{"compound": "SnCSi6", "space_group": "I212121", "method": "GFN1-xTB (tight binding)", "remark": "doubtful: the cell and its end members may not have kept one structure", "mixing energy relative to CSi3 and SnSi3 in the P-4m2 structure [meV per atom]": -16.67}